Calculated properties

[hybrid DFT (HSE06)] TlEr [Pm-3m, cubic]: net spin moment = 1.62 μB per atom
[DFT (r2SCAN)] RbTiSe2 [C2/c], (001) surface, 8.3 Å film: net spin moment = 0.25 μB per atom
[DFT (PBEsol)] MgZnVO4 [Imma]: net spin moment = 0.14 μB per atom
[DFT (PBEsol)] VTaNa2Se4(11-20) surface [P-6m2, hexagonal], 8.6 Å film (remark: doubtful): net spin moment = 0.01 μB per atom
[DFT (PBEsol)] Ni4Co2La3(010) surface [C2/m, monoclinic], 4.0 Å film: net spin moment = 0.27 μB per atom
[hybrid DFT (HSE06)] PdRhFe [P4/nmm, tetragonal]: net spin moment = 1.55 μB per atom
[DFT (PBEsol)] K2CuVSe4 [Fddd], (100) surface, 5.5 Å film: net spin moment = 0.12 μB per atom
[WC] RhCs4O4(100) surface [I4/m, tetragonal], 17.2 Å film (remark: not the ground state): net spin moment = 0.33 μB per atom
[DFT (r2SCAN)] Cs2Rh2NiS4 [Fmmm]: net spin moment = 0.22 μB per atom
[DFT (r2SCAN)] FeCr3(0001) surface [R-3m, rhombohedral], 4.8 Å film (remark: doubtful): net spin moment = 0.98 μB per atom
[DFT (PBEsol)] Mn2GeO4 (manganese orthogermanate), (010)-oriented film, about 14 Å thick, with Mg for the outermost Mn: net spin moment = 0.95 μB per atom
[DFT (PBEsol)] Sm2BiO2 [I4/mmm], (101) surface, 11.3 Å film: net spin moment = 2.07 μB per atom
[hybrid DFT (HSE06)] Fe2BaH6, (10-11)-oriented film, about 9 Å thick (on the ordered crystal's own axes), with Cl for the outermost H (remark: doubtful: the cells may differ in a second way, such as a distortion that only some of them made, so their differences needn't come from the stated change): net spin moment = 0.59 μB per atom
[HISS] NaCl-type uranium antimonide: net spin moment = 1.47 μB per atom
[DFT (LDA)] Al3CuTi2 [P63/mmc, hexagonal]: net spin moment = 0.04 μB per atom
[DFT (PBEsol)] Heusler SnPd2Dy(110) surface, 9.5 Å film (remark: doubtful): net spin moment = 1.17 μB per atom
[r2SCAN+rVV10] Sc2CoAs [Amm2], (010) surface, 10.7 Å film: net spin moment = 0.14 μB per atom
[r2SCAN+rVV10] Ni3V2 [Cmcm, orthorhombic]: net spin moment = 0.40 μB per atom
[rVV10] 1T-vanadium disulfide: net spin moment = 0.20 μB per atom
[DFT (PBEsol)] CoMgCa2S4 [Pmm2, orthorhombic]: net spin moment = 0.12 μB per atom
[r2SCAN+rVV10] NiV(001) surface [P4/nmm, tetragonal], 10.8 Å film: net spin moment = 0.52 μB per atom
[DFT (LDA)] Cr2Se2ClI [Pmm2]: net spin moment = 1.00 μB per atom
[hybrid DFT (HSE06)] MnTi4Se8(001) surface [F-43m, cubic], 5.2 Å film: net spin moment = 0.54 μB per atom
[optPBE-vdW] Sn3VS3Se5 [Pm, monoclinic]: net spin moment = 0.06 μB per atom
[DFT (PBEsol)] Ni2PtCo3Fe2 [Cmmm, orthorhombic]: net spin moment = 1.48 μB per atom
[mBEEF] VO (vanadium monoxide) [P4/nmm, tetragonal], (001) facet, 4.5 Å film: net spin moment = 1.44 μB per atom
[SOGGA] EuSeS [Cm, monoclinic]: net spin moment = 2.00 μB per atom
[DFT (PBEsol)] Al2CoTi, (11-20)-oriented film, about 8 Å thick (on the ordered crystal's own axes), with Ga for the outermost Al: net spin moment = 0.30 μB per atom
[DFT (r2SCAN)] NiCuO2, (100)-oriented film, about 7 Å thick (on the ordered crystal's own axes), with Li for the outermost Cu (remark: doubtful): net spin moment = 0.08 μB per atom
[rVV10] Li2RuBr6 [P-31m]: net spin moment = 0.22 μB per atom
[hybrid DFT (HSE06)] Ti4MnIr [P4/mmm]: net spin moment = 0.06 μB per atom
[DFT (PBEsol)] Ni5VP [P4/mmm, tetragonal]: net spin moment = 0.14 μB per atom